Calculated properties

compound	space group	measured	theory	result
monoclinic In8Te12S3	C2/c	-	HSE06 hybrid DFT	calculated smallest valence-to-conduction band separation at the same k-point 1.64 eV
rhombohedral As2Te2Se	R-3m	As2Te2Se (amorphous): optical gap = 0.83 eV (298 K, photon energy where absorption coefficient is about 8 cm-1, optical transmission)	HSE06 hybrid DFT	calculated smallest valence-to-conduction band separation at the same k-point 0.94 eV; calculated SOC-corrected band gap 0.65 eV
orthorhombic AgNaSiS3	C222_1	-	HSE06 hybrid DFT	calculated smallest valence-to-conduction band separation at the same k-point 3.18 eV
monoclinic TaAgSiO5	C2/c	-	HSE06 hybrid DFT	calculated smallest valence-to-conduction band separation at the same k-point 4.36 eV; calculated SOC-corrected band gap 4.16 eV; mass density 6.47 g/cm^3; formation energy with respect to competing phases 6 meV atom⁻¹
Mg3TeO6	Pna21	-	HSE06 hybrid DFT	calculated smallest valence-to-conduction band separation at the same k-point 4.81 eV
monoclinic K2HfO4	C2/c	-	HSE06 hybrid DFT	calculated smallest valence-to-conduction band separation at the same k-point 5.47 eV; calculated SOC-corrected band gap 5.43 eV
tetragonal Sn4Sr2Ba3O13	P4/mmm	-	HSE06 hybrid DFT	calculated smallest valence-to-conduction band separation at the same k-point 3.24 eV; calculated SOC-corrected band gap 2.90 eV
cubic Y3La5O12	I2_13	-	HSE06 hybrid DFT	calculated smallest valence-to-conduction band separation at the same k-point 5.27 eV; mass density 5.68 g/cm^3